First-principles data

formula & symmetry & theory & result \\
\hline
ZnCm$_6$Si$_2$S$_{14}$ & P3 & r2SCAN & nearest neighbours (Si–S) 2.09 Å; nearest neighbours (Zn–S) 2.52 Å; nearest neighbours (Cm–S) 2.78 Å \\
Ba6Te5S & C2/m & r²SCAN+rVV10 & nearest neighbours (Ba–S) 3.31 Å; nearest neighbours (Ba–Te) 3.45 Å \\
SrSnS$_2$F & P4/nmm & r2SCAN & nearest neighbours (Sn–S) 2.41 Å; nearest neighbours (Sr–F) 2.46 Å \\
Au3Zn2In2 & C2/m & r2SCAN & nearest neighbours (Au–Zn) 2.71 Å; nearest neighbours (Au–In) 2.80 Å \\
Fr(NH3)2NH2 & C2221 & r²SCAN+rVV10 & nearest neighbours (N–H) 1.02 Å; nearest neighbours (Fr–N) 3.18 Å \\
TlSiF5 & Imm2 & r2SCAN & nearest neighbours (Si–F) 1.61 Å; nearest neighbours (Tl–F) 2.79 Å \\
BaPdF$_5$ & P$\bar{1}$ & r2SCAN & nearest neighbours (Pd–F) 1.92 Å; nearest neighbours (Ba–F) 2.70 Å \\
Ra2LuAg5S6 & C2/m & r2SCAN & nearest neighbours (Ag–S) 2.39 Å; nearest neighbours (Lu–S) 2.73 Å; nearest neighbours (Ra–S) 3.24 Å \\